Calculated properties

compound & system & functional & remark & result \\
\hline
perovskite BaTiO3/BaSnO3 (001) superlattice & 3 and 1 cation planes in turn, stress-free, space group Amm2, pseudocubic axes a ≤ b & r2SCAN+rVV10 & not checked against measurements & length of lattice vector a 4.067 Å; cell length b 4.067 Å; lattice parameter c 3.989 Å; unit-cell volume per formula unit (V/Z) 65.97 Å^3; average bond angle at anions shared by neighboring octahedra 173.5 degrees; maximum deviation of the cell angles from 90° 0.3 degrees \\
layered hexagonal (held flat) ZnO with Cd on 8.33% of the cation sites & clamped to the wurtzite phase's (0001) plane at +3% biaxial strain, one quasi-random Zn44Cd4O48 cell & r2SCAN+rVV10 & not checked against measurements & unit-cell dimension a 3.354 Å; lattice constant c 4.651 Å \\
zinc blende ZnO with Li on 16.7% of the cation sites and Y on 16.7% of the cation sites & stress-free, one quasi-random Zn32Li8Y8O48 cell & r2SCAN+rVV10 & not checked against measurements & unit-cell dimension a 4.598 Å \\
planar-constrained hexagonal h-GaN with 25% of the cations replaced by Be and 25% by Hf & 0 GPa, Ga24Be12Hf12N48 quasirandom supercell, single configuration & r2SCAN & not checked against measurements & unit-cell dimension a 3.315 Å; lattice constant c 4.730 Å \\